r2SCAN on r2SCAN+rVV10 geometries run on am-Al2O3 with a surface F concentration of 7.2 at./nm², O atom (bonded to H and O; donating an H bond to F) of intact adsorbed H2O2, coverage 0.90 per nm² (remark: one small patch, and a learned potential made the glass; the surface is metastable, as it has a lower form; a bond of the surface opens) finished: ground-state Bader charge of O = -0.56 e
r2SCAN on r2SCAN+rVV10 geometries run on hydroxylated (001) face of monoclinic-phase HfO2 bearing 7.6 bridging OH groups per square nanometer, O atom (bonded to O and Hf of the surface; accepting an H bond from O) of adsorbed atomic O, coverage 0.95 per nm² finished: ground-state Bader charge of O = -0.61 e